First-principles data

Task: estimate the r²SCAN result for hexagonal Y3Mg3RhIr2 [#189].
Answer: unscreened plasma energy of free electrons 3.35 eV, least unscreened plasma energy over polarisations 3.25 eV, plasmonic quality −ε1/ε2 at 633 nm 0.18, sunlight absorbed by an opaque piece 40 %, daylight through a 10 nm film 22 % and mean interband ε2 from 800 to 2500 nm 39

Task: estimate the r2SCAN shifted to the HSE06 gap + spin-orbit coupling result for monoclinic NaCa2BiCl8 [#10].
Answer: refractive index at long wavelengths 1.84, electronic permittivity 3.40, refractive index at 589 nm 1.91, birefringence at long wavelengths 0.039, birefringence at 589 nm 0.043 and Abbe number 17

Task: estimate the r²SCAN result for orthorhombic Sr2In3Sn3 [#47].
Answer: states at Fermi level with spin-orbit coupling 0.44 per eV per atom

Task: estimate the r²SCAN result for MnPt5Ge [P4/mmm].
Answer: permittivity at 633 nm (ε1) -1.3 and permittivity at 633 nm (ε2) 33

Q: What does r²SCAN give for orthorhombic YAg3Al2 [#65]?
A: The formation energy is -0.32 eV/atom.

Task: estimate the r²SCAN result for orthorhombic VCrCoIr [#47].
Answer: unscreened plasma energy of free electrons 4.14 eV, least unscreened plasma energy over polarisations 2.90 eV, lowest plasmon 12.57 eV, sunlight absorbed by an opaque piece 36 %, daylight through a 10 nm film 12 % and width of hyperbolic range 0.00 eV

Q: What does r²SCAN give for monoclinic La2IrGe [#11]?
A: The formation energy is -0.85 eV/atom.

Task: estimate the r2SCAN + spin-orbit coupling result for monoclinic strontium orthogermanate [#14].
Answer: valence spin splitting 0.00 meV, valence spin splitting coefficient α 0.00 eV Å, conduction spin splitting 0.00 meV and conduction spin splitting coefficient α 0.00 eV Å

Task: estimate the r2SCAN+rVV10 result for orthorhombic C10H4AgN2S8 [#58].
Answer: interband ε2 (0.5 eV) 0.00, interband ε2 (0.75 eV) 0.47, interband ε2 (1 eV) 3.5, interband ε2 (1.25 eV) 5.0, interband ε2 (1.5 eV) 1.1 and interband ε2 (2 eV) 0.18

Task: estimate the r2SCAN+rVV10 result for triclinic C30H22Br8Cd2N4O12 [#2].
Answer: formation energy -0.34 eV/atom

Task: estimate the r2SCAN+U result for trigonal Tl3CaNi2F9 [#164].
Answer: field gradient Vzz (Ca) -0.84 ×10²¹ V/m², field gradient's asymmetry (Ca) 0.00, quadrupole coupling size (Ca) 0.830 MHz, highest NQR line (Ca) 0.178 MHz, field gradient Vzz (Ni) 0.059 ×10²¹ V/m² and field gradient's asymmetry (Ni) 0.00

Task: estimate the r2SCAN + spin-orbit coupling result for cubic Zr2TiV [#225].
Answer: orbital moments (spins along a, Zr) -0.006 μB, orbital moments (spins along a, Ti) -0.024 μB and orbital moments (spins along a, V) -0.036 μB

Q: What does r²SCAN give for hexagonal YScPt [#189]?
A: The colour CIELAB (L*) is 71, the colour CIELAB (a*) is 2, the colour CIELAB (b*) is 6 and the colour CIELAB (C*) is 6.

Q: What does r2SCAN+U give for cubic MgMn3F8 [#221]?
A: The largest spin moment within a sphere is 4.39 μB.

Task: estimate the r²SCAN result for olivine iron silicon sulfide.
Answer: electron mass (along b) 0.60 m_e, electron mass (along c) 3.3 m_e and electron mass (along a) 26 m_e

Q: What does r²SCAN give for triclinic Cu5Au4 [#2]?
A: The mean interband ε2 from 800 to 2500 nm is 15.

Q: What does r²SCAN give for tetragonal SrNiPdP2 [#119]?
A: The unscreened plasma energy of free electrons is 4.58 eV, the least unscreened plasma energy over polarisations is 4.20 eV, the lowest plasmon is 14.73 eV, the sunlight absorbed by an opaque piece is 51 %, the daylight through a 10 nm film is 42 % and the width of hyperbolic range is 0.00 eV.

Task: estimate the r2SCAN+U+rVV10 result for tetragonal Rb2VBr4 [#139].
Answer: electron effective mass 1.50 m_e

Task: estimate the r2SCAN+U result for La5V2O12 [C2].
Answer: hole mass (along b) 3.5 m_e and hole mass (along c) 4.4 m_e

Q: What does r²SCAN give for tetragonal Sr2Ir4AlGe3 [#115]?
A: The elastic constant (C11) is 205 GPa, the elastic constant (C12) is 94.3 GPa, the elastic constant (C13) is 107 GPa, the elastic constant (C33) is 183 GPa, the elastic constant (C44) is 57.0 GPa and the elastic constant (C66) is 64.4 GPa.

Task: estimate the r2SCAN+rVV10 result for triclinic C17H15ClCuN2O2 [#2].
Answer: distance to the next valence band of its spin 0.19 eV

Task: estimate the r2SCAN+U shifted to the HSE06 gap result for triclinic CoP4O12 [#2].
Answer: refractive index at 589 nm (at 55° from c) 1.72, refractive index at 589 nm (at 3° from a) 1.75 and refractive index at 589 nm (at 35° from c) 2.21

Q: What does r²SCAN give for Ti2FeNiPt2Al2 [P-4m2]?
A: The largest spin moment within a sphere is 2.14 μB.

Task: estimate the r²SCAN result for monoclinic La2Ir2Zn [#15].
Answer: resistivity times mean free path along worst axis 44.3 ×10⁻¹⁶ Ω m²

Task: estimate the r2SCAN+U result for CuPtO4 [P21/c].
Answer: states at Fermi level with spin-orbit coupling 0.20 per eV per atom

Q: What does r2SCAN shifted to the HSE06 gap give for monoclinic AgHgPS3 [#9]?
A: The refractive index at 589 nm (nearly perpendicular to the bc plane) is 2.87, the refractive index at 589 nm (at 10° from c) is 3.15 and the refractive index at 589 nm (along b) is 3.23.

Q: What does r²SCAN give for tetragonal CaZn4Sn3 [#123]?
A: The resistivity times mean free path along worst axis is 27.6 ×10⁻¹⁶ Ω m².

Q: What does r²SCAN give for tetragonal RbNa3SnO4 [#88]?
A: The electron mass (in the ab plane) is 0.43 m_e and the electron mass (along c) is 0.44 m_e.

Task: estimate the r2SCAN+rVV10 shifted to the HSE06 gap result for K2InP2S7 [C2/m].
Answer: refractive index at 589 nm (at 16° from a) 2.12, refractive index at 589 nm (along b) 2.29 and refractive index at 589 nm (at 35° from c) 2.29

Q: What does r²SCAN give for tetragonal YbRu2Ge2 [#139]?
A: The sizes of spin moments (with spin-orbit coupling, Yb) is 0.20 μB.

Q: What does r²SCAN give for tetragonal LaPtCuIn2 [#129]?
A: The nearest neighbours (Cu–In) is 2.59 Å, the nearest neighbours (Pt–In) is 2.65 Å and the nearest neighbours (La–Pt) is 3.43 Å.

Q: What does r2SCAN+U give for Sr2CoSbO6 [I4/mmm]?
A: The electron mass (in the ab plane) is 17 m_e and the electron mass (along c) is 5.0 m_e.